zircon-type LuVO4 [I41/amd], Er substituting for Lu, 1 in 6 by DFT (PBEsol) → total magnetization of the cell 3 μ_B, max. atomic spin moment ms 2.897 μ_B
Ba₂CaTaO₆ (barium calcium tantalum oxide) [C2/m], neutral interstitial Ba, 30-atom cell, from the pure elements by TM (remark: doubtful: it includes the strain energy of another functional's geometry) → defect formation energy 1.08 eV